## (10-10)-oriented Nb2AlC MAX phase surface [P6_3/mmc, no. 194], 13.4 Å film
PBEsol results
electronic DOS in a window of about ±0.2 eV centered on the Fermi energy: 0.530 states/eV per atom

## K4SbP2 [Cmcm]
PBE+D3(BJ) results
electronic DOS in a window of about ±0.4 eV centered on the Fermi energy: 0.247 states/eV per atom
mixing energy relative to K4Sb3 and K4P3 in the Cmcm structure: 53.52 meV/atom

## ordered PbHf0.5Ti0.5O3 [P4mm, no. 99], neutral O-site vacancy (next to 1 Hf), 30-atom cell, from the pure elements
MACE-MPA-0 (machine-learned potential) results
E_f: 5.28 eV

## (100)-oriented TiGeSi surface [Fdd2, no. 43], 6.2 Å film
LDA results
remark: doubtful: it includes the strain energy of another functional's geometry
surface energy: 2.21 J/m²

## (110)-oriented SnPtS4 surface [Imma, no. 74], 10.2 Å film
SCAN results
EA: 5.24 eV

## BN [P-6m2], sheet, 2 layers
non-SCC DFTB+LJ (tight binding) results
mh* (harmonic average over directions): 0.654 m₀

## (10-11)-oriented LiAg3 surface [P6_3/mmc, no. 194], 10.1 Å film
PBEsol results
surface energy: 1.00 J/m²

## (100)-oriented Ti2BC surface [P2_1/m, no. 11], 8.7 Å film
r2SCAN+rVV10 results
workfunction: 3.22 eV